DFT results

Sr3Zn3Al8 (Immm); DFT (r2SCAN); volume 21.3 Å³ per atom
ordered In0.5Ga0.5Sn2 (Immm); DFT (r2SCAN); quadrupole coupling size (Ga) 10.5 MHz; highest NQR line (Ga) 5.70 MHz; field gradient Vzz (Sn) -3.40 ×10²¹ V/m²; field gradient's asymmetry (Sn) 0.20